Calculations on monoclinic LaPd6Cu6 (space group C2/m, #12) with HSE06 yield a density of states within about 0.4 eV of the Fermi energy of 0.233 states/eV per atom.
Calculations on a neutral Zn vacancy (5-fold site) in Sr2PtZn3Ge4 (space group P-4m2) (30-atom cell) with r²SCAN+SOC yield a density of states within about 0.4 eV of the Fermi energy of 0.364 states/eV per atom.